With HSE06, we obtain for beta-manganese dioxide a calculated energy band gap of 2.1 eV. Experiment gives MnO2 (P42/mnm) a band gap of 0.26 eV (β).